formula & space group & system & functional & remark & result \\
\hline
CdNbNi2 & P4/mmm & on the lattice of CdNbPt2 & vdW-DF-C09 & doubtful & average band velocity magnitude at E$_F$ 3.660 10⁵ m/s \\
GaZn$_2$Pt & No. 123 & - & HISS & doubtful & average band velocity magnitude at E$_F$ 12.41 10⁵ m/s \\
titanium trialuminide (TiAl$_3$) & No. 47 & - & rev-vdW-DF2 & doubtful & average band velocity magnitude at E$_F$ 3.848 10⁵ m/s \\
BaSrAgZn & R3m & - & r²SCAN+D3(BJ)-ATM & doubtful & average band velocity magnitude at E$_F$ 3.872 10⁵ m/s \\
orthorhombic cupric telluride & - & - & LAK & - & average band velocity magnitude at E$_F$ 7.890 10⁵ m/s \\
AlMo & No. 227 & - & r2SCAN & doubtful & average band velocity magnitude at E$_F$ 5.352 10⁵ m/s \\
alpha-ditantalum carbide & No. 164 & shear strain of +2.4% between the [11$\bar{2}$0] and [1$\bar{1}$00] directions & HSE06 & doubtful & average band velocity magnitude at E$_F$ 4.690 10⁵ m/s \\
RuMn$_3$ & No. 221 & - & GAM & doubtful & average band velocity magnitude at E$_F$ 3.110 10⁵ m/s; Hill-averaged shear modulus G$_H$ 157.9 GPa; E$_{Hill}$ 395.7 GPa; stiffness matrix element C11 396.3 GPa; stiffness matrix element C12 202.7 GPa; stiffness matrix element C44 219.1 GPa \\
AlCuAuZr & No. 216 & at the lattice parameters of ZrNiCuAl & HSE06 & doubtful & average band velocity magnitude at E$_F$ 7.646 10⁵ m/s \\
HfTi2In & P4/mmm & - & LDA & doubtful & average band velocity magnitude at E$_F$ 2.352 10⁵ m/s \\
zinc metal (Zn) & No. 225 & - & HISS & doubtful & average band velocity magnitude at E$_F$ 15.32 10⁵ m/s; energy relative to hcp 50.06 meV atom⁻¹ \\
trigonal barium silicide & No. 164 & at a pressure of 4 GPa & HSE06 & - & average band velocity magnitude at E$_F$ 6.196 10⁵ m/s \\
MgLaGa2 & P4/mmm & - & rev-vdW-DF2 & doubtful & average band velocity magnitude at E$_F$ 5.413 10⁵ m/s \\
AlZnTa$_2$ & No. 139 & - & SCAN & doubtful & average band velocity magnitude at E$_F$ 5.475 10⁵ m/s \\
Zr$_3$Mg & No. 221 & - & HISS+SOC & doubtful & average band velocity magnitude at E$_F$ 1.945 10⁵ m/s \\
platinum monoboride (PtB) & No. 129 & - & PBEsol & doubtful: the k-mesh, or the interpolation on it, may be too coarse & average band velocity magnitude at E$_F$ 4.350 10⁵ m/s \\